Crystal	System	Theory	Remark	log10(k/s⁻¹) for barrier crossing from the adsorbed state at 25 °C	log10(k/s⁻¹) for barrier crossing from the adsorbed state at 250 °C	log10(k/s⁻¹) for barrier crossing from the adsorbed state at 600 °C
α-quartz SiO2(10-10) at 7.6 vicinal silanol groups/nm²	etch step (*O)2Si(OH)2 + H2O(g) + H2O(g) → (*O)Si(OH)3 + *OH + H2O(g) (H2O breaking the Si-O back bond, with a second H2O as the proton's relay; once the site has reacted with 1 H2O), simulation cell of 1.31 nm²	transition-state theory on rev-vdW-DF2//r2SCAN+rVV10	r2SCAN+rVV10 missed its lab check on barriers; a higher saddle may lie on the way	-14.5	-3.6	2.1